Computed values

## orthorhombic Ir5RhAl6 (space group Cmmm), (010) face, 19.0-Å-thick slab
HISS results
remark: doubtful: it includes the strain energy of another functional's geometry
surface energy γ: 2.17 J/m2

## orthorhombic ordered Hf0.5Zr0.5MoSi (space group Pmn2_1)
GGA-PBEsol results
electronic DOS in a window of about ±0.4 eV centered on the Fermi energy: 0.463 states/eV per atom
mixing energy relative to HfMoSi and ZrMoSi in the Pnma structure: 0.590 meV atom⁻¹

## tetragonal MoNiAu2 (space group P4mm), (110) face, 7.8-Å-thick slab
PET-OMat-S (machine-learned potential) results
surface energy γ: 1.46 J/m2

## hexagonal MnNi6Sb (space group P-6m2), Pt(Ni) (site 2 of 2), on 1 of 18 sublattice sites
GGA-PBEsol results
remark: not the ground state
lattice parameter along the a axis: 5.134 angstrom
c: 4.154 angstrom
average of the 12 shortest interatomic distances from the doping site: 2.601 angstrom
relative change in mean atomic volume: 2.197 %

## hexagonal ZrNbAlC (space group P6_3mc), Ga(Al), on 1 of 8 sublattice sites
r²SCAN results
lattice parameter along the a axis: 3.195 angstrom
c: 14.29 angstrom
average of the 12 shortest interatomic distances from the doping site: 3.068 angstrom
relative change in mean atomic volume: -0.174 %

## cubic RhCoZnSn (space group F-43m)
vdW-DF-cx results
electronic DOS in a window of about ±0.4 eV centered on the Fermi energy: 0.603 states/eV per atom
DOS spin polarization near E_F: 4.19 %
largest on-site spin moment: 0.197 μB

## hexagonal TaZn3 (space group P6_3/mmc), (0001) face, 20.0-Å-thick slab
optB86b-vdW results
work function Φ: 4.42 eV

## tetragonal Cd3SnSe4 (space group I-42m), (100) face, 15.6-Å-thick slab
HSE results
electron affinity: 4.81 eV

## TiCoNiZn (space group F-43m), (110) surface, 10.2 Å film
r2SCAN+rVV10 results
work function Φ: 4.63 eV

## Ti7Nb3, (100)-oriented film, roughly 13 angstroms thick, using the ordered phase's crystallographic axes
DFT-LDA results
work function Φ: 3.55 eV

## Zr6Ga2Al (space group P-62m), (10-10) surface, 19.5 Å film
HSEsol results
electronic DOS in a window of about ±0.2 eV centered on the Fermi energy: 0.932 states/eV per atom

## monoclinic Sr2NbN3 (space group C2/c), (001) face, 18.7-Å-thick slab
sX-LDA results
calculated E_gap: 2.44 eV

## Mg4PtCu (space group I422), (100) surface, 6.4 Å film
r²SCAN results
remark: doubtful
electronic DOS in a window of about ±0.2 eV centered on the Fermi energy: 0.377 states/eV per atom

## Sr2RhGa (space group R3m), (11-20) surface, 6.4 Å film
r2SCAN+D3(BJ) results
work function Φ: 2.91 eV

## tetragonal NbCo2Al3 (space group P4/mmm)
MS-PBEl results
calculated E_gap: 0.00 eV

## orthorhombic GeO2 (space group Pnma), (100) face, 9.7-Å-thick slab
DFT-LDA results
electron affinity: 4.58 eV

## orthorhombic PdPt5Ge3 (space group Amm2)
GGA-PBEsol results
volume per atom: 15.2 Å^3/atom

## Y2Hf3Zn2 (space group R3m), In substituting for Zn (next to 4 Hf, 4 Y and 3 Zn), 1 in 8
r2SCAN+D3(BJ)-ATM+SOC results
remark: doubtful: it includes the strain energy of another functional's geometry
substitutional energy: -0.09 eV

## orthorhombic RbTlAu2I4 (space group I222)
r²SCAN results
lattice parameter along the a axis: 8.437 angstrom
lattice parameter b: 8.765 angstrom
c: 8.831 angstrom
ρ: 6.059 g/cm3
average nearest-neighbor distance: 2.843 angstrom
shortest interatomic distance: 2.592 angstrom

## orthorhombic CsB3H8 (space group Cmcm), C(B) (5-fold site), on 1 of 18 sublattice sites
r²SCAN results
total magnetization of the cell: 1 μB
largest on-site spin moment: 0.085 μB

## MnCoPd2Ni8 (space group P-1)
GGA-PBEsol results
electronic DOS in a window of about ±0.4 eV centered on the Fermi energy: 1.342 states/eV per atom
DOS spin polarization near E_F: -48.57 %
Voigt–Reuss–Hill shear modulus: 95.79 GPa
isotropic Young's modulus in the Voigt–Reuss–Hill (VRH) scheme: 249.5 GPa
maximum zone-centre phonon frequency ω_max of the modelled cell: 305.6 cm^-1
largest on-site spin moment: 3.272 μB

## monoclinic HfPtSi (space group P2_1/m), (010) face, 5.8-Å-thick slab
HSE results
remark: doubtful: it includes the strain energy of another functional's geometry
surface energy γ: 2.44 J/m2

## orthorhombic InAlS3 (space group Cmc2_1)
r2SCAN+D3(BJ) results
m_e*: 0.37 mₑ

## monoclinic MoAl4 (space group Cm), Bi(Mo) (11-fold site), on 1 of 6 sublattice sites
r²SCAN results
lattice parameter along the a axis: 5.330 angstrom
lattice parameter b: 17.99 angstrom
c: 5.256 angstrom
average of the 11 shortest interatomic distances from the doping site: 3.001 angstrom
relative change in mean atomic volume: 4.465 %